DFT results

When a (11-20)-oriented Y3Sb2Se surface (P-3m1, trigonal) (4.2-Å-thick slab) is calculated with DFT-r2SCAN, the density of states within about 0.2 eV of the Fermi energy is 0.533 states/eV per atom.

We ran DFT-r2SCAN on the (010) surface of Ca3Pd4Sn2 (C2/m) (4.5 Å film) (remark: doubtful) and found that its density of states within about 0.2 eV of the Fermi energy is 0.369 states/eV per atom.

When the (100) surface of ZrPd6Au2 (C2/m) (4.2 Å film) is calculated with DFT-HSE06, the density of states within about 0.2 eV of the Fermi energy is 0.670 states/eV per atom.

When a (001)-oriented Al surface (P4132, cubic) (8.7-Å-thick slab) is calculated with mBEEF, the density of states within about 0.2 eV of the Fermi energy is 0.381 states/eV per atom.

When the (11-20) surface of SrLaPt2As2 (P-3m1) (8.6 Å film) is calculated with AM05, the density of states within about 0.2 eV of the Fermi energy is 0.797 states/eV per atom.

When a (11-20)-oriented ordered Hf0.5Zr0.5N surface (P63/mmc, hexagonal) (4.8-Å-thick slab) is calculated with DFT-PBEsol, the density of states within about 0.2 eV of the Fermi energy is 0.563 states/eV per atom.

We ran vdW-DF2 on a (110) film of Hf5RuRh4 (about 9 Å thick, with Ni for the outermost Rh) and found that its density of states within about 0.2 eV of the Fermi energy is 0.890 states/eV per atom.

We ran DFT-PBEsol on InLa2Ge (Amm2, orthorhombic) and found that its density of states within about 0.2 eV of the Fermi energy is 1.028 states/eV per atom, its average Fermi velocity is 2.240 10⁵ m/s, its Voigt–Reuss–Hill shear modulus is 27.31 GPa, its Hill-averaged Young's modulus is 70.82 GPa, its Hill-averaged Poisson ratio is 0.297 and its longitudinal sound velocity vl (polycrystalline) is 3.745 km s⁻¹.

When the (11-20) surface of Ir7Rh2 (P-31m) (7.0 Å film) is calculated with vdW-DF2 (remark: doubtful), the density of states within about 0.2 eV of the Fermi energy is 1.388 states/eV per atom.

When a (11-20)-oriented WNbTa2C3 surface (R3m, rhombohedral) (7.7-Å-thick slab) is calculated with HISS, the density of states within about 0.2 eV of the Fermi energy is 0.408 states/eV per atom.

When a (110)-oriented AgY2Se surface (Cmcm, orthorhombic) (7.8-Å-thick slab) is calculated with DFT-PBEsol, the density of states within about 0.2 eV of the Fermi energy is 0.937 states/eV per atom.

When the (100) surface of CaNiSi3 (I4mm) (4.0 Å film) is calculated with BEEF-vdW (remark: doubtful), the density of states within about 0.2 eV of the Fermi energy is 0.583 states/eV per atom.

When AlPdSrBa (R3m, rhombohedral) is calculated with DFT (LDA), the density of states within about 0.2 eV of the Fermi energy is 0.956 states/eV per atom and the average Fermi velocity is 3.193 10⁵ m/s.

When the (10-10) surface of Zr3Co2PdAl3 (P-62m) (6.0 Å film) is calculated with DFT-r2SCAN, the density of states within about 0.2 eV of the Fermi energy is 0.970 states/eV per atom.

When a (11-20)-oriented InTi2N surface (R3m, rhombohedral) (6.1-Å-thick slab) is calculated with DFT-r2SCAN, the density of states within about 0.2 eV of the Fermi energy is 0.591 states/eV per atom.

We ran DFT-r2SCAN on a (0001)-oriented C40 TiSi2 surface (6.5-Å-thick slab) and found that its density of states within about 0.2 eV of the Fermi energy is 0.740 states/eV per atom.

We ran DFT-r2SCAN on a (100)-oriented GaNiRuV surface (I-4m2, tetragonal) (3.8-Å-thick slab) and found that its density of states within about 0.2 eV of the Fermi energy is 0.669 states/eV per atom.

We ran DFT-PBEsol on Zn2Ni6N (Fm-3m, cubic) and found that its density of states within about 0.2 eV of the Fermi energy is 0.662 states/eV per atom, its Voigt–Reuss–Hill shear modulus is 66.84 GPa, its Hill-averaged Young's modulus is 181.3 GPa, its elastic tensor component C11 is 277.4 GPa, its elastic tensor component C12 is 176.8 GPa and its elastic tensor component C44 is 80.89 GPa.

We ran WC on GaHfSc2 (P4/mmm, tetragonal) and found that its density of states within about 0.2 eV of the Fermi energy is 0.961 states/eV per atom.

When a (110)-oriented CuCo2Hf3 surface (P4/mmm, tetragonal) (6.7-Å-thick slab) is calculated with DFT-HSE06, the density of states within about 0.2 eV of the Fermi energy is 0.456 states/eV per atom.

We ran AM05 on La4SrTe5 (I4/mmm, tetragonal) and found that its density of states within about 0.2 eV of the Fermi energy is 0.617 states/eV per atom.

When a (110)-oriented NiPt4Co surface (P4/mmm, tetragonal) (3.8-Å-thick slab) is calculated with DFT-r2SCAN, the density of states within about 0.2 eV of the Fermi energy is 1.079 states/eV per atom, the electron spin polarization in an energy window around EF is -43.24 % and the largest atomic spin magnetic moment is 2.349 Bohr magnetons.

When a (101)-oriented In4ZnPd surface (P4/mmm, tetragonal) (14.8-Å-thick slab) is calculated with DFT-r2SCAN, the density of states within about 0.2 eV of the Fermi energy is 0.401 states/eV per atom.

When a (100)-oriented Mo6WNb3 surface (P21/m, monoclinic) (15.0-Å-thick slab) is calculated with optB88-vdW, the density of states within about 0.2 eV of the Fermi energy is 0.739 states/eV per atom.